First-principles data

* AlZn2AgTe4 (I-42m): the study of doping limits (r2SCAN, against HSE06's band edges) n-type Fermi-level limit below EC 0.778 eV, lowest Fermi level attainable by p-type doping, referenced to the VBM 0.24 eV
* Al8SbAs7 (F-43m): the study of doping limits (r2SCAN, against HSE06's band edges) n-type Fermi-level limit below EC -0.71 eV, lowest Fermi level attainable by p-type doping, referenced to the VBM -0.34 eV, doping limit (lesser of n-type and p-type) -0.71 eV
* Ba2Si5N8 (Pmn21): the study of doping limits (r2SCAN, against HSE06's band edges) n-type Fermi-level limit below EC 0.71 eV, lowest Fermi level attainable by p-type doping, referenced to the VBM 0.09 eV
* YSbSe3 (P21/m): the study of doping limits (r2SCAN+rVV10, against HSE06's band edges) n-type Fermi-level limit below EC 0.30 eV, lowest Fermi level attainable by p-type doping, referenced to the VBM -0.08 eV, higher of the two doping limits, each measured into the gap from its band edge 0.30 eV
* YIn3S6 (P21/m): the study of doping limits (r2SCAN, against HSE06's band edges) n-type Fermi-level limit below EC -0.01 eV
* CdBa2As2 (Cmc21): the study of doping limits (r2SCAN, against HSE06's band edges) n-type Fermi-level limit below EC -0.366 eV, lowest Fermi level attainable by p-type doping, referenced to the VBM -0.29 eV
* WCu2O4 (P-1): the study of doping limits (r2SCAN, against HSE06's band edges) n-type Fermi-level limit below EC 1.07 eV, lowest Fermi level attainable by p-type doping, referenced to the VBM 0.05 eV, doping limit (lesser of n-type and p-type) 0.05 eV
* B-Nb2O5 (C2/c): the study of doping limits (r2SCAN, against HSE06's band edges) n-type Fermi-level limit below EC -0.35 eV, lowest Fermi level attainable by p-type doping, referenced to the VBM 1.82 eV
* β-Si3N4 (P63/m): the study of doping limits (r2SCAN, against HSE06's band edges) n-type Fermi-level limit below EC 0.48 eV, lowest Fermi level attainable by p-type doping, referenced to the VBM -1.00 eV
* Sc4Se5S (C2/m): the study of doping limits (r2SCAN, against HSE06's band edges) n-type Fermi-level limit below EC -0.88 eV, lowest Fermi level attainable by p-type doping, referenced to the VBM 0.24 eV
* CsErZnSe3 (Cmcm): the study of doping limits (r2SCAN, against HSE06's band edges) n-type Fermi-level limit below EC 0.62 eV, lowest Fermi level attainable by p-type doping, referenced to the VBM -0.29 eV
* ZnAg2GeTe2Se2 (P1): the study of doping limits (r2SCAN+rVV10, against HSE06's band edges) n-type Fermi-level limit below EC 0.49 eV, lowest Fermi level attainable by p-type doping, referenced to the VBM 0.06 eV